Calculated properties

## MoPd$_8$ [No. 139]
r²SCAN results
remark: doubtful: the average over energy may be far from the value at the Fermi level itself, and can even change the other way
density of states within about 0.2 eV of the Fermi level: 0.802 states/eV per atom